Simulation summary

tetragonal SrPd2GaAs (No. 129) / DFT-r2SCAN / mean Bader basin volume (Sr): 18.1 Å³ / mean Bader basin volume (Pd): 21.2 Å³ / mean Bader basin volume (Ga): 17.2 Å³ / mean Bader basin volume (As): 21.1 Å³
Y2Pd2Al (Immm) / DFT-r2SCAN / colour CIELAB (L*): 80 / colour CIELAB (a*): 0.00 / colour CIELAB (b*): 20 / colour CIELAB (C*): 20
rhombohedral SrIr3Ge7 (No. 167), 193Ir Mössbauer spectrum / DFT-r2SCAN / isomer shift against Ir metal (Ir): -0.29 mm/s
rhombohedral VHTeSe (No. 160) / r2SCAN+rVV10 / volume: 16.9 Å³ per atom
monoclinic Sr2CoF6 (No. 14) / r2SCAN+U / formation energy: -3.57 eV per atom
Sr3Cu2In4 (C2/m) / DFT-r2SCAN / mean Bader charge (Sr): 1.34 e / mean Bader charge (Cu): -0.66 e / mean Bader charge (In): -0.68 e
hexagonal MnRhZn6 (No. 187) / DFT-r2SCAN / mean interband ε2 from 800 to 2500 nm: 36
tetragonal Mg6In2Sn (No. 136) / DFT-r2SCAN / states at Fermi level with spin-orbit coupling: 0.43 per eV per atom
Zr3Mn8In (P3m1) / DFT-r2SCAN / resistivity times mean free path along worst axis: 48.6 ×10⁻¹⁶ Ω m²
monoclinic NiIrGa (No. 12) / DFT-r2SCAN / nearest neighbours (Ir–Ga): 2.54 Å / nearest neighbours (Ni–Ga): 2.57 Å / nearest neighbours (Ni–Ni): 2.58 Å
tetragonal MgAuZn (No. 107) / DFT-r2SCAN / quadrupole coupling size (Zn): 6.90 MHz / highest NQR line (Zn): 2.07 MHz
monoclinic Mg2In6Ga (No. 12) / DFT-r2SCAN / width of hyperbolic range: 0.00 eV / mean interband ε2 from 800 to 2500 nm: 78